First-principles data

DFT-PBEsol predicts that Ba2MgBi2 (space group Cmc21) has a volume of 38.9 Å3/atom.

DFT-r2SCAN predicts that tetragonal CaAuGa6 intermetallic (space group #123) ((001)-plane biaxial strain: +1.5%) has a volume of 19.8 Å3/atom.